First-principles data

BaLaAgTe$_{3}$ (space group P2$_{1}$/m) | r2SCAN+rVV10 | 46 component of the elastic stiffness tensor in Voigt notation: -0.8 GPa
GdCrB$_{4}$ (space group Pbam) | DFT-r2SCAN | 11 component of the elastic stiffness tensor in Voigt notation: 503 GPa | 12 component of the elastic stiffness tensor in Voigt notation: 56.7 GPa | 13 component of the elastic stiffness tensor in Voigt notation: 71.4 GPa | 22 component of the elastic stiffness tensor in Voigt notation: 501 GPa | 23 component of the elastic stiffness tensor in Voigt notation: 78.2 GPa | 33 component of the elastic stiffness tensor in Voigt notation: 383 GPa
ErPdAl (space group Pnma) | DFT-r2SCAN | 44 component of the elastic stiffness tensor in Voigt notation: 66.1 GPa | 55 component of the elastic stiffness tensor in Voigt notation: 21.7 GPa | 66 component of the elastic stiffness tensor in Voigt notation: 34.1 GPa
Ni5PdP2 (space group Immm) | DFT-r2SCAN | 11 component of the elastic stiffness tensor in Voigt notation: 231 GPa | 12 component of the elastic stiffness tensor in Voigt notation: 133 GPa | 13 component of the elastic stiffness tensor in Voigt notation: 169 GPa | 22 component of the elastic stiffness tensor in Voigt notation: 361 GPa | 23 component of the elastic stiffness tensor in Voigt notation: 173 GPa | 33 component of the elastic stiffness tensor in Voigt notation: 231 GPa
Ca$_{2}$Sb$_{2}$O$_{6}$(O$_{2}$) (space group P$\bar{1}$) | DFT-r2SCAN | 11 component of the elastic stiffness tensor in Voigt notation: 193 GPa | 12 component of the elastic stiffness tensor in Voigt notation: 64.6 GPa | 13 component of the elastic stiffness tensor in Voigt notation: 80.9 GPa | 22 component of the elastic stiffness tensor in Voigt notation: 146 GPa | 23 component of the elastic stiffness tensor in Voigt notation: 62.4 GPa | 33 component of the elastic stiffness tensor in Voigt notation: 205 GPa
KEu(SO$_{4}$)$_{2}$·H$_{2}$O (space group P2$_{1}$/c) | DFT-r2SCAN | 46 component of the elastic stiffness tensor in Voigt notation: 3.6 GPa
C$_{26}$H$_{39}$Cl$_{2}$N$_{2}$O$_{4}$Y (space group C2) | r2SCAN+rVV10 | 11 component of the elastic stiffness tensor in Voigt notation: 15.7 GPa | 12 component of the elastic stiffness tensor in Voigt notation: 7.0 GPa | 13 component of the elastic stiffness tensor in Voigt notation: 11.0 GPa | 22 component of the elastic stiffness tensor in Voigt notation: 20.1 GPa | 23 component of the elastic stiffness tensor in Voigt notation: 8.4 GPa | 33 component of the elastic stiffness tensor in Voigt notation: 22.0 GPa
Nb$_{5}$Ir$_{4}$Zn (space group P4/mmm) | DFT-r2SCAN | 11 component of the elastic stiffness tensor in Voigt notation: 394 GPa | 12 component of the elastic stiffness tensor in Voigt notation: 148 GPa | 13 component of the elastic stiffness tensor in Voigt notation: 167 GPa | 33 component of the elastic stiffness tensor in Voigt notation: 366 GPa | 44 component of the elastic stiffness tensor in Voigt notation: 132 GPa | 66 component of the elastic stiffness tensor in Voigt notation: 46.1 GPa
ordered SnSe$_{0.8}$S$_{0.2}$ (space group C2/m) | r2SCAN+rVV10 | 11 component of the elastic stiffness tensor in Voigt notation: 85.7 GPa | 12 component of the elastic stiffness tensor in Voigt notation: 50.8 GPa | 13 component of the elastic stiffness tensor in Voigt notation: 33.0 GPa | 22 component of the elastic stiffness tensor in Voigt notation: 98.7 GPa | 23 component of the elastic stiffness tensor in Voigt notation: 20.6 GPa | 33 component of the elastic stiffness tensor in Voigt notation: 114 GPa
Hf$_{4}$CuGa$_{3}$ (space group Pmm2) | DFT-r2SCAN | 44 component of the elastic stiffness tensor in Voigt notation: 72.4 GPa | 55 component of the elastic stiffness tensor in Voigt notation: 75.6 GPa | 66 component of the elastic stiffness tensor in Voigt notation: 136 GPa
K$_{2}$ThSnTe$_{4}$ (space group P2/m) | r2SCAN+rVV10 | 46 component of the elastic stiffness tensor in Voigt notation: 9.9 GPa
tetragonal scheelite BiVO$_{4}$ | DFT-r2SCAN | 16 component of the elastic stiffness tensor in Voigt notation: -21.7 GPa